Sn2TiS3Se3 in P3m1 | B1WC | calculated smallest direct gap: 1.139 eV
GaSbSeTe2 in Cm | r2SCAN+D3(BJ) | density of states within about 0.4 eV of the Fermi level: 0.139 states/eV per atom
LaCoPoO6 in P312 | HSE06 hybrid DFT | calculated smallest direct gap: 3.521 eV
Zn2AlPN4 in I-4 | DFT (PBEsol) | static dielectric constant: 9.7
Al4Nb2Sc in I4/mmm, constrained to the ScW2Al4 lattice | r2SCAN meta-GGA | resistivity at 300 K: 19.0 μΩ cm
CdAg2GeS4 in I-42m | GLLB-SC | calculated smallest direct gap: 1.605 eV [experimental value: CdAg2GeS4 (orthorhombic, Pna2_1, Pna21): band gap 2.32 eV]
Li3TaSe4 in P-43m | r2SCAN meta-GGA | hole mass (harmonic mean over directions): 1.632 m_e
Ag3Pt in Pm-3m | rSCAN | formation energy: -0.02 eV/atom
Pt4AlGa3Ge4 in P-43m | r2SCAN+SOC | volume: 17.5 Å³/atom
Co3Si in P6_3/mmc, uniaxial [0001] strain of -2.4% | DFT (PBEsol) | lowest optical phonon at the zone centre (negative if imaginary): 38.20 cm⁻¹
Ag3Ni2Rh in P4/mmm | HISS (remark: doubtful) | volume: 15.5 Å³/atom
YLuAt6 in Amm2 | HSE06+D3(BJ) | calculated band gap: 2.50 eV
NbO in Pm-3m, +1% uniaxial strain along [111] | HSE12s | density of states within about 0.2 eV of the Fermi level: 0.215 states/eV per atom | energy relative to the unstrained cell: 1.388 meV/atom | uniaxial stress, positive in tension: 3.671 GPa
AlV in Cmmm | LAK | volume: 14.4 Å³/atom
InCuMg in I4mm | rMS-RPBEl | density of states within about 0.2 eV of the Fermi level: 0.279 states/eV per atom
BiIn2SbTe6 in Cm | BEEF-vdW | volume: 35.1 Å³/atom
L10 IrV in P4/mmm | TASK | density of states within about 0.2 eV of the Fermi level: 1.015 states/eV per atom | mean Fermi velocity: 4.648 10⁵ m/s
AlPO4 in F-43m, on the lattice of AlVO4 | HSE06 hybrid DFT | mean distance to the nearest neighbour: 1.618 Å | mean distance from the P site to its 4 nearest neighbours: 1.569 Å
Cu2Si in P4/nmm | PET-OMat-S (machine-learned potential) | elastic constant C44: 15.33 GPa | Poisson's ratio (Hill average): 0.380 | longitudinal speed of sound in a polycrystal: 5.015 km/s | transverse speed of sound in a polycrystal: 2.209 km/s | elastic Debye temperature: 316.5 K
Y2C (diyttrium carbide) in P6_3/mmc | WC | density of states within about 0.2 eV of the Fermi level: 0.991 states/eV per atom
K3GeSe3 in C2/m, under biaxial strain of -3.6% in the (010) plane, other dimensions fixed | r2SCAN meta-GGA | mean distance to the nearest neighbour: 2.714 Å | shortest distance from Se to its first shell of neighbours: 2.352 Å | longest distance from Se to its first shell of neighbours: 2.354 Å
Ag2TeBr6 in R-3 | HSE06+D3(BJ) | elastic constant C13: 12.49 GPa | elastic constant C33: 26.43 GPa | elastic constant C44: 8.32 GPa | Poisson's ratio (Hill average): 0.312
Ti6HfAl in P-6m2, -0.5% biaxial strain in the (0001) plane | r2SCAN meta-GGA | volume: 17.6 Å³/atom
GeAsSe in Pnna, uniaxial [010] strain of +2.25% | PET-OMat-S+D3(BJ) (machine-learned potential) (remark: without LO-TO splitting) | highest zone-center phonon: 311 cm-1